Calculations on cubic ordered K<sub>0.5</sub>Li<sub>1.5</sub>O (space group Pn-3m, cubic) with MACE-MPA-0 (machine-learned potential) (remark: doubtful: the cell and its end members may not have kept one structure) yield a mixing enthalpy with respect to Fm-3m Li<sub>2</sub>O and Fm-3m K<sub>2</sub>O of 427.6 meV/atom.